One He atom in a-GeO2 was studied in transition-state theory on PBE0-D3(BJ) on r2SCAN+rVV10 geometries (remark: not checked against measurements; a learned potential made the glass; uncertain by an order of magnitude or more; a real film may be far more permeable), where its log₁₀[P/(mol m⁻¹ s⁻¹ Pa⁻¹)] for the dilute gas at 25 °C, 5-cell median equals -16.7, its log₁₀[P/(mol m⁻¹ s⁻¹ Pa⁻¹)] for the dilute gas at 200 °C, 5-cell median equals -15.4 and its log₁₀[P/(mol m⁻¹ s⁻¹ Pa⁻¹)] for the dilute gas at 400 °C, 5-cell median equals -14.6. Within DFT (PBEsol), a 2-atom Ag cluster on β-Si3N4(10-10) with 4.5 NH2 and 4.5 NH per nm² (unreacted with the surface) (remark: the same calculation in r2SCAN+rVV10 missed its lab check; may include a change of the surface itself) is found to have a flat-lying to heaped or upright conversion energy of 0.45 eV. Within r2SCAN+rVV10, Ba-doped rock-salt SrO (8 Ba replacing Sr in 16 formula units) (a single unstressed quasi-random cell) (remark: not checked against measurements) is found to have an energy relative to 0.5 rock-salt SrO + 0.5 rock-salt BaO of 60.5 meV per formula unit. An In atom (with a share of the trapped electrons; neighbours O at 2.06, 2.24 and 2.30 Å; nearest metal In at 2.91 Å; 1.34 Å from the defect) at an O vacancy (charge 0; the missing O was bonded to 2 In and 1 Ga; nearest metals In at 1.3 Å, In at 1.8 Å, Ga at 2.9 Å, Zn at 3.3 Å and Zn at 3.5 Å) in amorphous In-Ga-Zn oxide (In:Ga:Zn = 1:3:2) was studied in LAK on r2SCAN geometries (remark: such values missed their lab check, which had only other elements; a learned potential made the glass), where its ¹¹⁵In nuclear quadrupole coupling constant (C_Q) equals -422 MHz and its electric field gradient asymmetry parameter equals 0.29. intermetallic IrAl (Pm-3m) (ideal stoichiometry) was studied in PBEsol + transition-state theory with r2SCAN vibrations (remark: the same calculation in r2SCAN missed its lab check on diffusion in compounds; pairs of vacancies form at almost no cost in this crystal; a lower path may exist), where its E_a of the net-transport (non-tracer) diffusivity of Al at 300 °C equals 2.55 eV, its log10 of the mass-transport (non-tracer) diffusion coefficient of Al in cm²/s at 100 °C equals -37.3, its log10 of the mass-transport (non-tracer) diffusion coefficient of Al in cm²/s at 300 °C equals -25.2, its log10 of the mass-transport (non-tracer) diffusion coefficient of Al in cm²/s at 400 °C equals -21.9 and its diffusion prefactor D_0 for net transport of aluminum, not tracer equals 0.002 cm²/s. The Sc_{Hf}–Vac_{O} pair in ordered Hf0.5Zr0.5O2 (Pc) (O site, 2 Hf + 1 Zr neighbours at a mean 2.11 Å, net moment 0 μB at charge +1 and 1 μB at charge 0) was studied in HISS + one-dimensional multiphonon theory with HSE06 coupling (remark: near or past the s-wave limit, so it only shows fast capture; such values missed their lab check badly, and real capture can be far faster), where its direct multiphonon electron capture cross-section at 300 K, charge state +1 equals 2.5e-14 cm². Within RPBE on rescaled r2SCAN geometries, a free-standing 3.12 nm thick (111) film of AuAl2 (Fm-3m) (27 atomic layers, both faces Al-terminated and cut 0.87 Å above the next Au layer, 300 K, current along [1-21]) (remark: not checked against measurements) is found to have a width-normalized ballistic conductance of 24.9 G₀/nm, a Sharvin conductance per unit cross section G_Sh/A of 0.608 ×10¹⁵ S/m², a ballistic conductance per unit area relative to bulk of 0.836 and a bulk-normalized conductivity (CRTA, same τ as bulk) of 0.616. Within DD-r2SCAN, the Al_{Ge}–S_{Ge} pair in alpha-Ge (N↑ − N↓ equivalent to 0 μB at q = +1 and 1 μB at q = 0) (remark: depends on the cell's size; such values missed their lab check) is found to have a vertical PL energy, conduction band electron captured by the defect at q = +1 of 0.23 eV, a vertical optical ionization energy, electron to the conduction band, initial charge state 0 of 0.30 eV, a vertical transition energy for radiative hole capture, initial charge state 0 of 0.40 eV and a vertical photoionization energy for hole emission from charge state +1 of 0.48 eV.